{"formula": "N dangling bond (backed by two Si) with added H near the interface of SiO2 on Si3N4 (model 2)", "case": "1.6 Å into the amorphous Si3N4 from interface 2", "xc": "HSE06", "remark": "one site in one model; shallow levels aren't counted; a lower structure may be missing", "most stable charge state over the full E_F range of the a-Si3N4 bandgap [e]": 0.00}